Calculated properties

With revTPSS, we obtain for Ga2CS [P3m1] a volume of 16.1 Å³ per atom.